DFT results

At the WC level, AlCuPtRh (space group F-43m) (under an applied pressure of 3 GPa) shows a density of states within about 0.2 eV of the Fermi energy of 0.690 states/eV per atom and a mean Fermi speed of 3.996 10⁵ m/s.

According to PBE+D3, GaAuSSe (space group P-6m2) has a density of states within about 0.2 eV of the Fermi energy of 0.348 states/eV per atom.